{"compound": "the reaction W(OH)F4* + H* → WF4* + H2O* on W(110)", "method": "harmonic transition-state theory on r2SCAN+rVV10//rev-vdW-DF2", "remark": "the same calculation in rev-vdW-DF2 missed its lab check on barriers; the saddle is only one stage's, and another may be higher; DFT didn't follow the whole path", "log10(k_f/s⁻¹) at 200 °C, per site at unit coverages": -7.3, "log10(k_f/s⁻¹) at 300 °C, per site at unit coverages": -3.7, "log10(k_f/s⁻¹) at 400 °C, per site at unit coverages": -1.2, "log10 of the reverse rate coefficient in s⁻¹ per surface site at 300 °C, for unit coverages of the reacting species": 4.7}